Simulation summary

amorphous In-Ga-Zn oxide (In:Ga:Zn = 1:1:2), Ga atom (with a share of the trapped electrons; neighbours O at 1.84, 1.98 and 1.98 Å; nearest metal Ga at 2.48 Å; 1.42 Å from the defect) at an O vacancy with one H 2.1 Å away (charge -1; as H on metal; the missing O was bonded to 2 Ga and 1 Zn; the metals nearest to the vacant site are Ga at 1.4 Å, Ga at 1.4 Å, Zn at 2.1 Å, In at 3.1 Å and Zn at 3.1 Å); LAK on r²SCAN geometries (remark: such values missed their lab check; a learned potential made the glass; metals trap two of the electrons, and in HSE06 such forms are almost never as stable as charge +1); nuclear quadrupole coupling constant C_Q of ⁷¹Ga: -33.7 MHz; quadrupolar asymmetry parameter ηQ: 0.78
amorphous In-Ga oxide (In:Ga = 1:5), Ga atom (bonded to 5 O at 1.90 to 2.04 Å), defect-free, quenched sample 7; r²SCAN (remark: such values missed their lab check; a learned potential made the glass); nuclear quadrupole coupling constant C_Q of ⁷¹Ga: 22.2 MHz; quadrupolar asymmetry parameter ηQ: 0.61
amorphous In-Ga-Zn oxide (In:Ga:Zn = 5:1:3), Ga atom (bonded to 4 O; 3.65 Å from the defect) at an O vacancy holding one H (charge -1; as H on metal; the missing O was bonded to 2 In and 2 Zn; nearest metals Zn at 1.7 Å, Zn at 2.0 Å, In at 2.3 Å, In at 2.4 Å and Ga at 3.5 Å); LAK on r²SCAN geometries (remark: such values missed their lab check; a learned potential made the glass; it may ionize in a larger cell; metals trap two of the electrons, and in HSE06 such forms are almost never as stable as charge +1); nuclear quadrupole coupling constant C_Q of ⁷¹Ga: -6.6 MHz
amorphous GaZnO_x (Ga/Zn = 5/1), Ga atom (bonded to 4 O; 3.04 Å from the defect) (the higher in coupling of 2 such) at an O vacancy holding two H (charge 0; as two H on metals; the missing O was bonded to 3 Ga; nearest metals Ga at 1.8 Å, Ga at 2.1 Å, Ga at 2.2 Å, Ga at 3.1 Å and Zn at 3.4 Å); HSE06 on r²SCAN geometries (remark: such values missed their lab check; a learned potential made the glass; the sign means little, as η is near 1); nuclear quadrupole coupling constant C_Q of ⁷¹Ga: 17.6 MHz
amorphous In-Ga-Zn-O (In:Ga:Zn = 2:3:1), Ga atom (bonded to 4 O at 1.79 to 1.90 Å), defect-free, quenched sample 8; r²SCAN (remark: such values missed their lab check; a learned potential made the glass); nuclear quadrupole coupling constant C_Q of ⁷¹Ga: -19.6 MHz; quadrupolar asymmetry parameter ηQ: 0.71
amorphous Ga2O3, Ga atom (bonded to 5 O; 2.84 Å from the defect) at interstitial H (charge -1; as a hydroxyl; nearest metals Ga at 2.5 Å, Ga at 2.5 Å, Ga at 2.8 Å, Ga at 2.9 Å and Ga at 3.1 Å); LAK on r²SCAN geometries (remark: such values missed their lab check; a learned potential made the glass; metals trap two of the electrons); nuclear quadrupole coupling constant C_Q of ⁷¹Ga: -18.4 MHz
amorphous GaZnO_x (Ga/Zn = 2/1), Ga atom (bonded to 4 O; 3.72 Å from the defect) at interstitial H (charge +1; as a hydroxyl; nearest metals Ga at 2.4 Å, Zn at 2.5 Å, Zn at 2.6 Å, Ga at 2.7 Å and Ga at 3.0 Å); LAK on r²SCAN geometries (remark: such values missed their lab check; a learned potential made the glass; includes a lasting rearrangement of the glass); nuclear quadrupole coupling constant C_Q of ⁷¹Ga: 8.1 MHz
amorphous InGaO_x (In/Ga = 1/1), Ga atom (bonded to 4 O; 3.93 Å from the defect) at an O vacancy holding one H (charge +1; as H on metal; the missing O was bonded to 1 In and 2 Ga; nearest metals Ga at 1.6 Å, In at 2.2 Å, Ga at 2.8 Å, In at 3.4 Å and Ga at 3.6 Å); r²SCAN (remark: such values missed their lab check; a learned potential made the glass; includes a lasting rearrangement of the glass); nuclear quadrupole coupling constant C_Q of ⁷¹Ga: 25.2 MHz; quadrupolar asymmetry parameter ηQ: 0.85
amorphous In-Ga-Zn-O (In:Ga:Zn = 1:3:2), Ga atom (bonded to 4 O; 1.89 Å from the defect) at an O vacancy (charge +2; the missing O was bonded to 1 In, 1 Ga and 2 Zn; nearest metals Ga at 1.9 Å, Zn at 2.3 Å, Zn at 2.3 Å, In at 2.8 Å and Zn at 3.4 Å); LAK on r²SCAN geometries (remark: such values missed their lab check; a learned potential made the glass); nuclear quadrupole coupling constant C_Q of ⁷¹Ga: 31.3 MHz
amorphous In-Ga-Zn-O (In:Ga:Zn = 3:2:1), Ga atom (bonded to 4 O; 3.24 Å from the defect) at interstitial H (charge +1; as a hydroxyl; nearest metals In at 2.5 Å, Zn at 2.5 Å, Zn at 2.8 Å, In at 2.9 Å and In at 3.0 Å); HSE06 on r²SCAN geometries (remark: such values missed their lab check; a learned potential made the glass); nuclear quadrupole coupling constant C_Q of ⁷¹Ga: 13.7 MHz
amorphous In-Ga oxide (In:Ga = 2:1), Ga atom (bonded to 4 O at 1.80 to 1.89 Å) (the lower in coupling of 2 such), defect-free, quenched sample 6; HSE06 on r²SCAN geometries (remark: such values missed their lab check; a learned potential made the glass); nuclear quadrupole coupling constant C_Q of ⁷¹Ga: 17.2 MHz
amorphous InGaO_x (In/Ga = 1/2), Ga atom (bonded to 4 O; to 5 O without the defect; 3.93 Å from the defect) at an O vacancy holding one H (charge -1; as H on metal; the missing O was bonded to 3 Ga; nearest metals Ga at 2.0 Å, Ga at 2.0 Å, Ga at 2.6 Å, In at 3.2 Å and Ga at 3.3 Å); LAK on r²SCAN geometries (remark: such values missed their lab check; a learned potential made the glass; metals trap two of the electrons, and in HSE06 such forms are almost never as stable as charge +1); nuclear quadrupole coupling constant C_Q of ⁷¹Ga: -18.8 MHz